Calculated properties

1. Ge$_{4}$Ni$_{15}$Pd in P4/mmm, no. 123: r2SCAN occupation n_4p per Ge atom 3.1, DOS-weighted average of E − E$_{F}$ over occupied Ge 4p states -4.98 eV
2. Np$_{2}$Rb$_{3}$S$_{6}$V in C2/m, no. 12: r2SCAN+rVV10 ΔH$_{f}$ -1.71 eV atom⁻¹
3. GaNbRhRu in F-43m, no. 216: r2SCAN ε$_{2}$ at 0.5 eV excluding the intraband (Drude) term 40, ε$_{2}$ at 0.75 eV excluding the intraband (Drude) term 26, ε$_{2}$ at 1 eV excluding the intraband (Drude) term 16, ε$_{2}$ at 1.25 eV excluding the intraband (Drude) term 11, ε$_{2}$ at 1.5 eV excluding the intraband (Drude) term 13, ε$_{2}$ at 2 eV excluding the intraband (Drude) term 21
4. As$_{2}$CuSc in I4/mmm, no. 139: r2SCAN occupation n_4p per As atom 3.8, DOS-weighted average of E − E$_{F}$ over occupied As 4p states -3.62 eV
5. Nb$_{2}$O$_{9}$Sr$_{3}$V in P-3m1, no. 164: r2SCAN+U mean atomic volume 12.8 Å3/atom
6. Ag(VO)2(PO4)2 in P21/c: r2SCAN+U ΔH$_{f}$ -2.24 eV atom⁻¹
7. Ga$_{3}$Na$_{3}$O$_{12}$Te$_{2}$ garnet: r2SCAN shifted to the HSE06 gap long-wavelength refractive index 1.79, ion-clamped dielectric constant 3.20, refractive index at 589 nm 1.82, Abbe number V$_{d}$ 38, direct absorption onset at α = 1 μm⁻¹ 4.57 eV, calculated absorption threshold measured from the band-gap energy 0.57 eV
8. Ba$_{3}$Ca$_{2}$Sr$_{4}$ in C2/m, no. 12: r2SCAN electronic DOS at the Fermi energy 0.85 per eV per atom